Calculated properties

Q: What does DFT-r2SCAN give for intermetallic MgRu2Sn (No. 123)?
A: The electrons per atom (filled shells, Ru 4d) is 7.8, the band centre from the Fermi level (filled shells, Ru 4d) is -1.69 eV, the electrons per atom (filled shells, Sn 5s) is 1.2, the band centre from the Fermi level (filled shells, Sn 5s) is -8.27 eV, the electrons per atom (filled shells, Sn 5p) is 2.7 and the band centre from the Fermi level (filled shells, Sn 5p) is -3.74 eV.

Task: estimate the DFT-r2SCAN result for LaRhSi (P21/c).
Answer: electrons per atom (filled shells, Si 3p) 2.8 and band centre from the Fermi level (filled shells, Si 3p) -2.86 eV

Q: What does DFT-r2SCAN give for UB2C (Pmma)?
A: The electrons per atom (filled shells, C 2p) is 3.1 and the band centre from the Fermi level (filled shells, C 2p) is -5.07 eV.

Q: What does DFT-r2SCAN give for La2CaGeN (No. 123)?
A: The electrons per atom (filled shells, Ge 4p) is 3.3, the band centre from the Fermi level (filled shells, Ge 4p) is -2.00 eV, the electrons per atom (filled shells, N 2p) is 4.1 and the band centre from the Fermi level (filled shells, N 2p) is -3.38 eV.